DFT results

According to DD-r²SCAN, an Ir substitutional on Hf in monoclinic HfO<sub>2</sub> [P2<sub>1</sub>/c] (net spin moment: 1 μB for charge 0, 0 μB for charge -1) (remark: such values missed their lab check) has a relaxation energy (charge 0, from the geometry of charge -1) of 0.87 eV, a Huang Rhys factor (charge 0, from the geometry of charge -1) of 18, an effective phonon energy (charge 0, along the 0/-1 configuration coordinate) of 41 meV, a relaxation energy (charge -1, from the geometry of charge 0) of 0.90 eV, a Huang Rhys factor (charge -1, from the geometry of charge 0) of 19 and an effective phonon energy (charge -1, along the 0/-1 configuration coordinate) of 40 meV.